According to PBEsol on HSE06 geometries, the Ta interstitial (Ta$_{\mathrm{i}}$) in beta-trisilicon tetranitride (charge 0, spin 1/2, about S6 symmetry, nucleus: Si with 4 N at 1.73 to 1.74 Å, 5.36 Å from the atom with the most spin, mean of 6 alike) (remark: the isotropic part lacks core polarization) has an isotropic ²⁹Si hyperfine parameter A$_{iso}$ of -0.75 MHz and an axial component b of the ²⁹Si hyperfine tensor (A∥ = a + 2b) of -0.09 MHz.
According to r2SCAN-D4//ωB97X-D3(BJ), the gas-phase dissociation GaMe2(OiPr) → GaMe2 + OiPr (remark: not checked against measurements) has a dissociation energy at 0 K of 3.94 eV.
According to r²SCAN, a Zn atom (bonded to 4 O; to 5 O without the defect; 1.87 Å from the defect) at an O vacancy (charge 0; the missing O was bonded to 2 In, 1 Ga and 1 Zn; nearest metals In at 1.7 Å, Zn at 1.9 Å, In at 2.5 Å, Ga at 2.6 Å and Zn at 3.5 Å) in a-In–Ga–Zn–O with cation ratio In:Ga:Zn = 4:2:3 (remark: such values missed their lab check; a learned potential made the glass; it may ionize in a larger cell) has a ⁶⁷Zn C_Q of -8.7 MHz and an electric field gradient asymmetry parameter of 0.23.
According to HSE06 on r2SCAN geometries, an In atom (bonded to 5 O; 3.51 Å from the defect) at interstitial H (charge -1; as H on metal; nearest metals Zn at 1.6 Å, Zn at 1.7 Å, Ga at 2.7 Å, Zn at 3.1 Å and In at 3.1 Å) in low-density amorphous structure of InGaZnO$_4$ at 5.24 grams per cubic centimetre (remark: such values missed their lab check, which had only other elements; a learned potential made the glass; usually not the lowest form at this charge) has a ¹¹⁵In quadrupolar coupling constant C_Q of -316 MHz.
According to rev-vdW-DF2, Ni(acac)2 adsorbed on Ni/Si-terminated NiSi(111) (acac: acetylacetonate) (remark: an adsorbed state has a lower form, perhaps behind a barrier) has a zero-point energy change on adsorption (ΔZPE) of -0.02 eV, a net adsorbate charge (Bader partitioning of the electron density) of -1.59 e, a work function shift on adsorption at 1 adsorbate per 1.54 nm² of -1.04 eV and an ω$_{max}$ of the adsorbate (harmonic) of 3115 cm⁻¹.
According to dielectric-dependent range-separated hybrid r2SCAN, Cr substitutional at the Hf site of freestanding single-layer 1T-HfS$_2$ has a charge state with the lowest formation energy at midgap E$_F$ of -1 e, a maximum stable defect charge q$_{max}$ of 1 e and a lowest thermodynamically stable charge state of -1 e.
At the r2SCAN+rVV10 level, the Mg interstitial (Mg$_{\mathrm{i}}$) in 2H-molybdenum(IV) selenide (P6$_3$/mmc, #194) shows a nearest-neighbour Mg–Se distance, charge state +2 of 2.59 Å, a nearest-neighbour Mg–Se distance, charge state +1 of 2.58 Å and a nearest-neighbour Mg–Se distance, charge state 0 of 2.58 Å.
According to HSE06, a substitutional F impurity at the O site adjacent to a substitutional Al impurity at the Si site (F$_{\mathrm{O}}$–Al$_{\mathrm{Si}}$) in α-quartz silicon(IV) oxide (charge +1, spin 1/2, about C1 symmetry, nucleus: O with 1 Si at 1.65 Å and 1 Al at 1.72 Å, with the most spin) (remark: HSE06, which gave the structure, may spread the hole too far; the sign means little, as η is near 1) has a C$_Q$(¹⁷O) of 7.27 MHz and an asymmetry parameter η of 0.97.
According to r2SCAN ΔSCF, a Ga atom (neighbours O at 1.83, 1.86 and 1.89 Å; H at 1.58 Å; nearest metal Zn at 2.98 Å; 1.58 Å from the defect) at an O vacancy holding one H (charge -1; as H on metal; the missing O was bonded to 2 Ga and 1 Zn; nearest metals Ga at 1.9 Å, Zn at 1.9 Å, Ga at 2.4 Å, Zn at 3.2 Å and Ga at 3.3 Å) in amorphous gallium zinc oxide with an atomic Ga:Zn ratio of 1:1 (remark: not checked against measurements; a learned potential made the glass; metals trap two of the electrons, and in HSE06 such forms are almost never as stable as charge +1; without the cell's charged background, about 0.2 eV higher per unit of positive charge) has a Ga 2p chemical shift in binding energy, referenced to the average of all Ga sites in the defect-free film of -0.21 eV.
According to B2GP-PLYP-D3(BJ)//ωB97X-D3(BJ), the gas-phase dissociative ionization e⁻ + ZrCp → Zr + Cp⁺ + 2 e⁻ (remark: not checked against measurements; a ground state's spin is unsure; an atom's spin-orbit lowering may be too small) has a thermochemical threshold at 0 K of 12.28 eV.
According to DD-PBE0 on HSE06 geometries, the H interstitial adjacent to the F interstitial (H$_{\mathrm{i}}$–F$_{\mathrm{i}}$) in gallium mononitride (charge +1, spin 1/2, about C1 symmetry, nucleus: Ga with 4 N at 1.89 to 1.94 Å, 1.89 Å from the atom with the most spin) (remark: a lower, rearranged state exists; the isotropic part lacks core polarization) has an isotropic hyperfine parameter a(⁶⁹Ga) of -83.5 MHz and a b(⁶⁹Ga) (axial hf term, A∥ = a + 2b) of -2.11 MHz.
At the r2SCAN+rVV10//rev-vdW-DF2 level, Cl-precovered Ir(111) (6.8 Cl per nm²) with adsorbed HCl (supercell area of 1.03 nm²) (remark: the same calculation in rev-vdW-DF2 missed its lab check on clean surfaces; an adsorbed state may be short-lived; it binds differently on the clean surface) shows a weakening of adsorption relative to the clean surface (positive if weaker) of 0.05 eV.